Calculated properties

Sn_In in tetragonal yttrium indium nitride Y3InN4 (#139) (1 in 4) was studied in GGA-PBEsol, where its substitution energy equals 0.40 eV.
Within r2SCAN meta-GGA, Br_Cl (1-fold site) in triclinic zirconium chloride ZrCl4 (#2) (1 in 24) (remark: doubtful: it includes the strain energy of another functional's geometry) is found to have a substitution energy of 0.41 eV.
Within PET-MAD-S 1.6 (machine-learned potential), As_Se (site 2 of 6) in trigonal Ta2Se3Te (#156) (1 in 18) (remark: doubtful: it includes the strain energy of another functional's geometry) is found to have a substitution energy of 0.90 eV.
Mo_Nb in rhombohedral lithium niobium bismuth oxide Li2NbBiO6 (#146) (1 in 4) was studied in GGA-PBE, where its substitution energy equals 1.83 eV.
Within PBE+D3(BJ), As_S in monoclinic Mg3S2Se (#12) (under +2% of biaxial strain in the (11-20) plane ({110} on the underlying cubic axes), 1 in 8) (remark: doubtful: it includes the strain energy of another functional's geometry) is found to have a substitution energy of 3.45 eV.
Within SevenNet-0 (machine-learned potential), Cl_O (site 3 of 6) in trigonal lanthanum yttrium oxide La3YO6 (#156) (1 in 18) is found to have a substitution energy of 2.03 eV.
Sb_Se in hexagonal NbWS2Se2 (#187) (1 in 8) was studied in vdW-DF (remark: doubtful: it includes the strain energy of another functional's geometry), where its substitution energy equals 2.29 eV.
Co_Ni in cubic Laves phase ScNi2 (1 in 16) was studied in r2SCAN meta-GGA, where its substitution energy equals 0.58 eV.
In substituting for Li in LiPt2Sn (P63/mmc) (1 in 8) was studied in PET-OMat-S (machine-learned potential), where its substitution energy equals 0.23 eV.
In_Ge in rhombohedral GeSb2Te4 (#166) (1 in 4) was studied in GGA-PBEsol, where its substitution energy equals -0.47 eV.
Si_Ge in cubic GeC7 (#215) (1 in 8) was studied in GGA-PBE, where its substitution energy equals -2.24 eV.
In_Cd in hexagonal cesium cadmium bromide CsCdBr3 (#194) (1 in 6) was studied in r2SCAN meta-GGA, where its substitution energy equals 0.98 eV.
P_S (next to 1 Hf and 2 Sn) in orthorhombic hafnium tin sulfide HfSnS4 (#74) (1 in 16) was studied in WC (remark: doubtful: it includes the strain energy of another functional's geometry), where its substitution energy equals 2.10 eV.
Within MACE-MPA-0 (machine-learned potential), Si_As (site 3 of 4) in monoclinic Ga5As4Sb (#8) (1 in 12) is found to have a substitution energy of 0.88 eV.
In_Ge in a sheet of GeGaSbTe4 (1 in 4) was studied in PET-MAD-S 1.6 (machine-learned potential), where its substitution energy equals -0.86 eV.
N_Si in trigonal Sn3Ge2Si (#156) (1 in 4) was studied in GGA-PBE, where its substitution energy equals 1.54 eV.